- Sc2Sn in No. 62: DFT (r2SCAN) theoretical band gap 0.00 eV
- Cu7NiAl8S16 in No. 115, double counting: fixed, bands: pbesol, kelvin: 600: PBEsol+DMFT at 600 K with a fixed double counting magnetic ions' share of the states at the poorer edge of the gap by DMFT, taken as 0 if there is no gap or a wide band sets it 2 %